Calculated properties

crystal & symmetry & system & functional & remark & result \\
\hline
electron-induced heterolysis Mg(O2CH)2 → Mg(O2CH)⁺ + O2CH⁻ in the gas phase & - & - & ωB97M-V//ωB97X-D3(BJ) & not checked against measurements & thermochemical onset at 0 K 9.09 eV \\
gaseous Rh(Me-amd)2 & - & name: bis(N,N'-dimethylacetamidinato)rhodium & binary-encounter-Bethe (BEB) theory on Hartree-Fock orbitals with an ωB97M-V threshold & not checked against measurements; Hartree-Fock's electronic state may differ from DFT's & maximum total ionisation cross section by electron impact 34.3 Å²; E(σ_max) for electron-impact ionization 78 eV \\
amorphous TiO2 with 4.1 OH/nm² & - & reaction O-H* + HfCl4 → O-HfCl3* + HCl at a full inhibitor layer of butylphosphonic acid (bound by BuPO3H2 + OH* → PC4H10O3* + H2O; 3.4 per nm²), less one molecule per cell,, simulation cell cross-section 1.46 nm² & HSE06-D3(BJ)//r2SCAN+rVV10 & not checked against measurements; one patch of a glass that a learned potential made; the reference layer relaxed to a lower form & net reaction energy with reactants and products at infinite separation 1.10 eV \\
hexagonal La2O3 & P-3m1, #164 & missing La atom, q = 0, S = 1/2, approximately C1 symmetry & PBEsol on HSE06 geometries & a lower, rearranged state exists; the state is in doubt & total net spin on lanthanum atoms 0.00 electrons; total net spin on oxygen atoms 1.00 electrons \\
the gas-phase reaction WF5(NCO) → WF5 + NCO & - & - & PBE0-D3(BJ) & - & reactant W-N distance to the leaving group 1.921 Å; Wiberg-Mayer bond order to the leaving group (total) 0.92; relaxed force constant of the dissociating bond 423 N/m; total Bader charge of the departing ligand in the reactant complex -0.46 e; non-ZPE-corrected dissociation energy to fragments in their unrelaxed geometries 480 kJ/mol \\
F-43m GaAs host with magnesium incorporated at 3.12% of the gallium lattice positions (6.9×10²⁰ cm⁻³) & - & periodic charge-neutral doping, pristine r2SCAN lattice constants, SOC not included & DFT-r2SCAN & the same calculation in HSE06 missed its lab check & calculated E_g(doped) − E_g(undoped), taken between host-like band edges 0.019 eV \\
amorphous indium-zinc oxide (1:3 In:Zn) & - & O atom (bonded to 2 In and 2 Zn; 2.80 Å from the defect) at an O vacancy (charge +2; the missing O was bonded to 4 Zn; nearest metals Zn at 2.4 Å, Zn at 2.5 Å, Zn at 2.6 Å, Zn at 2.6 Å and Zn at 3.3 Å) & LAK on r2SCAN geometries & such values missed their lab check; a learned potential made the glass; includes a lasting rearrangement of the glass & ¹⁷O quadrupole coupling constant (C_Q) -2.05 MHz \\
O3 on the (101) face of low-cristobalite SiO2 bearing 4.9 single silanol groups per nm² & - & associative (non-dissociative) adsorption at 0.61 nm⁻² & r2SCAN+rVV10 & - & shortest H···O hydrogen-bond distance (surface O-H donor) 2.06 Å; largest change in O-O bond length on adsorption 0.007 Å \\
bare (110) face of tungsten & - & tetrakis(dimethylamido)hafnium adsorbed on a full inhibitor layer of methanesulfonic acid (bound by MeSO3H → CH3SO3* + ½ H2; 6.1 per nm²), A = 1.48 nm², P = 10 Pa & transition-state theory on r2SCAN+rVV10 & not checked against measurements; with estimated vibrations & log10 θ_eq of the intact molecule at 250 °C, neglecting reactions -8.5 \\
gas-phase dissociative ionization e⁻ + Ge(OEt)3 → Ge(OEt)2⁺ (rearranged) + OEt + 2 e⁻ & - & - & ωB97M-V//ωB97X-D3(BJ) & not checked against measurements; a structure keeps a stray imaginary mode & thermochemical onset at 0 K 9.93 eV \\
amorphous InGaZnO4 & - & O atom (bonded to 3 Ga; 2.70 Å from the defect) at an O vacancy holding one H (charge +1; as H on metal; the missing O was bonded to 1 In, 2 Ga and 1 Zn; nearest metals Ga at 1.9 Å, Zn at 2.1 Å, In at 2.3 Å, Ga at 2.5 Å and Ga at 2.9 Å) & LAK on r2SCAN geometries & such values missed their lab check; a learned potential made the glass & ¹⁷O quadrupole coupling constant (C_Q) 5.21 MHz \\
gas-phase abstraction Ni(EtCp)2 + OH → Ni(cyclo[C(CHCH3)CHCHCHCH])(EtCp) + H2O & - & - & transition-state theory with Eckart tunneling on PW6B95-D3(BJ)//ωB97X-D3(BJ) & not checked against measurements; overstated, as the saddle lies below the reactants & common logarithm of the high-pressure limiting rate coefficient in cm³ molecule⁻¹ s⁻¹ at 100 °C -11.5; common logarithm of the high-pressure limiting rate coefficient in cm³ molecule⁻¹ s⁻¹ at 200 °C -12.1; common logarithm of the high-pressure limiting rate coefficient in cm³ molecule⁻¹ s⁻¹ at 300 °C -12.4; common logarithm of the high-pressure limiting rate coefficient in cm³ molecule⁻¹ s⁻¹ at 400 °C -12.6 \\
I-precovered Rh(111) (3.0 I per nm²) with adsorbed CHCHCHC(CH)CHC & - & cell cross-section 1.01 nm^2 & optB88-vdW//rev-vdW-DF2 & the same calculation in rev-vdW-DF2 missed its lab check on clean surfaces & formation energy (reference species: CH4(g), H2(g)) 7.59 eV; change in adsorbate binding energy from the clean surface (positive = weakened, negative = strengthened) 0.71 eV \\
fluorinated monoclinic HfO2(001), with 7.6 bridging F per nm² & - & surface Hf atom (bonded to 4 O and 2 F, and to Cl of the adsorbate; 1.1 Å below the adsorbate-free surface's top heavy atom) beside intact adsorbed HfCl4, coverage 0.95 per nm² & r2SCAN ΔSCF on r2SCAN+rVV10 geometries & its lab check passed, but had no case like this; one of several forms of this termination; the surface is metastable, as it has a lower form; its calibration, in a metal, may not carry over; less sure for a transition metal in a compound & Hf 4f7/2 XPS peak position on a binding-energy scale zeroed at the adsorbate-free surface's vacuum level and calibrated with one measured line 23.02 eV \\
gaseous Ta(O)H⁻ & - & doublet, anion of: hydridooxotantalum & PBE0-D3(BJ)//ωB97X-D3(BJ) & - & relative electronic energy of the quartet state (doublet = 0) 0.24 eV \\
fcc Cu & - & - & DFT-HSE06 & not checked against measurements & total Fermi surface area, summed over both spins 46.4 Å⁻²; average carrier speed at the Fermi level 14.7 ×10⁵ m/s; g(E_F), electronic density of states per atom at the Fermi level 0.224 states/(eV atom) \\
gas-phase reaction e + InO → In⁺ + O + 2e & - & - & PBE0-D3(BJ)//ωB97X-D3(BJ) & not checked against measurements & thermochemical onset at 0 K 9.11 eV \\
elementary step SiIOCH(CH2N(CH3)2)(CH3)* → dmap* + SiI* on NiSi(111) with Ni/Si termination & - & dmap: 1-dimethylamino-2-propoxide & harmonic transition-state theory on RPBE//rev-vdW-DF2 & close to its periodic image, so may depend on the cell's size; the barrier may be too low, as DFT didn't follow the whole path & log10 k_fwd (s⁻¹) at 200 °C 8.9; log10 k_fwd (s⁻¹) at 300 °C 9.4; log10 k_fwd (s⁻¹) at 400 °C 9.9; common logarithm of the rate constant of the back reaction in s⁻¹ per site, at 300 °C and unit coverages 0.5 \\
a-In–Ga–Zn–O with cation ratio In:Ga:Zn = 3:1:1 & - & O atom (bonded to 3 In; 3.48 Å from the defect) at an O vacancy (charge 0; the missing O was bonded to 3 In and 1 Ga; nearest metals In at 1.7 Å, Ga at 1.7 Å, In at 2.6 Å, In at 2.8 Å and In at 3.5 Å) & DFT-r2SCAN & not checked against measurements; a learned potential made the glass; with the core hole its sign may differ & initial-state contribution to the O 1s binding energy shift from the average over O atoms in the defect-free film -0.30 eV; initial-state oxygen 1s core-electron binding energy minus that of the same atom without the defect 0.08 eV \\
amorphous In2O3 with an O vacancy & - & 180-atom supercell, sample 2 & HISS & a learned potential made the glass; not checked against measurements & CTL (+2/0) depth from the CBM, most stable site at each charge -0.29 eV \\
beta-N4Si3 & - & Y substituting for Si, charge 0, spin 1/2, about Cs symmetry, nucleus: Si with 4 N at 1.71 to 1.75 Å, 1.73 Å from the atom with the most spin & DFT-HSE06 & the isotropic part lacks core polarization & ²⁹Si isotropic hf coupling (A_xx + A_yy + A_zz)/3 26.4 MHz; ²⁹Si dipolar hyperfine coupling T (A∥ = a_iso + 2T) -0.26 MHz \\
an O vacancy near the interface of monoclinic HfO2(001) on amorphous SiO2 & - & 0.2 Å into the monoclinic HfO2 from interface 1, total charge 0, reaction: the O vacancy + H2 → 2 H on its cations & r2SCAN + harmonic transition-state theory & one path at one site in one model; only H's modes are counted; no tunnelling; not checked against measurements & k_H/k_D for the forward reaction at 125 °C 1.7; k_H/k_D for the forward reaction at 400 °C 1.9; k_H/k_D for the reverse reaction at 125 °C 1.8; k_H/k_D for the reverse reaction at 400 °C 1.6 \\
one Zn atom on free-standing graphene with a single C vacancy whose 3 rim atoms are replaced by N & - & where it lands, in a periodic sheet of 71 atoms & r2SCAN+rVV10 & - & WF, atom side 4.21 eV \\
MgF2(110) surface & - & reaction Mg* + 2 F* → Mg vacancy + MgF2(g) at a top Mg atom (originally bonded to 5 F), 1.58 nm^2 surface supercell & ωB97M-V//r2SCAN+rVV10 & not checked against measurements & desorption energy of the etching product 5.95 eV \\